DFT results

Task: estimate the DFT-r2SCAN result for Sc2AuAg (P4/mmm).
Answer: density of states within about 0.2 eV of the Fermi energy 0.668 states/eV per atom, average band velocity magnitude at E_F 4.866 10⁵ m/s, direction-averaged ω_p 5.366 eV, Drude plasma frequency for light polarized in the basal plane 5.425 eV, c-axis unscreened plasma energy 5.247 eV and (ρλ)_avg over directions 10.10 10⁻¹⁶ Ω m²

Q: What does DFT-r2SCAN give for Mg2LaCu2 (I4/mmm)?
A: The intrinsic resistivity at 300 K is 17.2 uOhm cm.

Q: What does DFT-r2SCAN give for Ti2NbCu (Fm-3m)?
A: The formation enthalpy is 0.03 eV per atom.

Q: What does PET-OMat-S (machine-learned potential) give for TiTa4Mo (C2/m) (uniaxially strained by +0.75% along [100]) (remark: without LO-TO splitting)?
A: The highest optical phonon frequency at Γ is 224 cm⁻¹.

Q: What does MACE-MPA-0+D3(BJ) (machine-learned potential) give for SOCl2 (P21/m) (remark: doubtful: it relaxed to a cell whose proportions differ from the given one's by over 8%)?
A: The volume is 24.5 A^3/atom.

Task: estimate the r2SCAN-L result for white tin (Sn).
Answer: density of states within about 0.2 eV of the Fermi energy 0.485 states/eV per atom and average band velocity magnitude at E_F 12.20 10⁵ m/s

Task: estimate the DFT-HSE06 result for CrFeCoPb (F-43m) (remark: doubtful).
Answer: formation enthalpy 0.56 eV per atom

Task: estimate the DFT (LDA) result for Nb2IrPt5 (I4/mmm) (uniaxially strained by -3% along [100]).
Answer: density of states within about 0.2 eV of the Fermi energy 0.960 states/eV per atom

Q: What does DD-RSH-CAM+SOC give for SrCa2SSe2 (Immm) ((001) in-plane biaxial strain of -1.2%)?
A: The calculated direct band gap is 4.147 eV.

Q: What does DFT-HSE06 give for cubic ReO3 (Pm-3m) (at 12 GPa) (remark: without LO-TO splitting)?
A: The highest optical phonon frequency at Γ is 799 cm⁻¹.

Q: What does SevenNet-l3i5 (machine-learned potential) give for MgBeGe2As4 (I-4) (on the lattice of MgBeSi2As4) (remark: without LO-TO splitting)?
A: The highest optical phonon frequency at Γ is 505 cm⁻¹.

Task: estimate the DFT-PBEsol result for SrCa2P2 (P-3m1).
Answer: lowest q = 0 optical phonon frequency ν_opt (minus sign if imaginary) 109.1 cm⁻¹, relative permittivity ε_r (electronic contribution, averaged over directions) 6.934, average lattice thermal conductivity at 300 K 3.829 W/m-K, lattice thermal conductivity κ_⊥ (normal to c) at 300 K 3.966 W/m-K, lattice contribution to the c-axis thermal conductivity at 300 K 3.555 W/m-K and κ_l,avg (300 K, no isotope scattering) 3.845 W/m-K